1. V_O near the a-SiO2/a-InGaZnO4 interface, model 2, at a depth of 4.4 Å in amorphous InGaZnO4 from interface 2, with 1 Ga, 1 In and 1 Zn nearest neighbors: r²SCAN (remark: one site in one model; a metastable level in HSE06; the glass itself may hold the carrier; a nearby site is lower; a lower state of another sort isn't counted; the same calculation in HSE06 missed its lab check) trap energy ET − EV for the +1/0 transition, with respect to the a-InGaZnO4 valence band 1.46 eV
2. anatase TiO2:Ge (6 Ge_Ti per 8 f.u.), space group C2/m, single quasi-random configuration, relaxed stress-free cell: r²SCAN+rVV10 (remark: not checked against measurements) Ge-site ECoN 6, largest deviation of Ge from its ideal lattice site 0.04 Å, largest deviation of O from its ideal lattice site 0.07 Å
3. gas-phase formation of Nb(HCOO)Br4 and HBr from NbBr5 and HCOOH by protonolysis: PBE0-D3(BJ)//ωB97X-D3(BJ) (remark: the same calculation in ωB97M-V missed its lab check on transition metals' reaction enthalpies) ΔrH(298 K) 0.8 kJ/mol
4. Li2In (space group Cmcm), r2SCAN structure, axes c < a < b: HSE06 + Boltzmann transport with a constant mean free path (remark: the same calculation in r2SCAN missed its lab check) normal Hall coefficient at 295 K (low field along a, negative for n-type conduction) 3.34 ×10⁻¹⁰ m³/C, ordinary RH (B ∥ b, B → 0, 295 K) 2.06 ×10⁻¹⁰ m³/C, low-field ordinary RH (295 K, H ∥ c) 2.44 ×10⁻¹⁰ m³/C, ordinary RH at 295 K (low-field limit, directional average, negative if electron-like) 2.61 ×10⁻¹⁰ m³/C
5. one Ir atom on free-standing pristine monolayer 1H-WSe2, at 2% biaxial tension: HSE06+rVV10 on r²SCAN+rVV10 geometries (remark: the same calculation in r2SCAN+rVV10 missed its lab check) binding energy at the most stable site, relative to the free atom (positive = bound) 3.80 eV
6. clean W(110), surface W atom (bonded to H and 10 W, and to C and Si of the adsorbate; 0.1 Å above the adsorbate-free surface's top heavy atom; one of 2 alike) beside the adsorbed product of the step SiMe3(NMe2) → SiMe3* + NMe2*, adsorbate coverage of 0.88 per nm²: r²SCAN on r²SCAN+rVV10 geometries (remark: the product may have lower forms) ground-state q_Bader(W) 0.11 e, net Bader charge of the core-ionized tungsten atom, core-hole charge included -0.48 e
7. clean (0001) facet of α-phase Al2O3, ordered monolayer of the phosphonic acid C6H7O3P (R-PO(OH)2 → RPO3H* + H*, R = phenyl, H* on a surface anion), molecules packed at 2.56 per nm², 1 to a cell: optB88-vdW on rev-vdW-DF2 geometries (remark: not checked against measurements; protons moved, so the layer isn't quite the equation's product; includes a rearrangement of the surface) average reaction energy per adsorbate (uncoated surface and gas as reference, negative = favourable) -4.88 eV
8. gas-phase dissociative electron attachment e⁻ + GaMe3(PMe3) → GaMe2(PMe3) + CH3⁻: B2GP-PLYP-D3(BJ)//ωB97X-D3(BJ) (remark: not checked against measurements) thermochemical threshold at 0 K 3.26 eV
9. α-TeO2 (space group P41212), Al on Te's site: HSE06 (remark: the host's gap may be too narrow) (-1/-3) defect level above the top of the valence band 3.11 eV, (-1/-3) defect level below the bottom of the conduction band 1.10 eV
10. ordered Hf0.5Zr0.5O2 (space group Pc), Y incorporated on the Zr sublattice (Y_Zr), ordered alloy, lowest-energy configuration for each charge state: DD-r²SCAN (remark: not checked against measurements) minimum principal component of the elastic dipole tensor, charge state -1, Fermi level at the valence band maximum (positive for expansion) 6.0 eV, P2 (principal elastic dipole components ordered P1 ≤ P2 ≤ P3, positive = expansive), q = -1, EF = E_VBM 9.8 eV, largest principal elastic dipole component, q = -1, Fermi level referenced to and set at the VBM (positive sign for lattice dilation) 12.9 eV
11. gas-phase dissociation SnMe(vinyl) → SnMe + C2H3: PBE0-D3(BJ)//ωB97X-D3(BJ) (remark: not checked against measurements) bond dissociation energy D_0 2.71 eV
12. TiAl3 (space group I4/mmm), one F atom captured by the Ti monovacancy, F coordination: 3 Al, incl. E_f(V_Ti) vs. elemental Ti, F source: F2 gas: r²SCAN+rVV10 on rescaled r²SCAN geometries (remark: not checked against measurements) solution energy without ZPE correction -0.35 eV, heat of solution with the ZPE correction calculated in r2SCAN -0.34 eV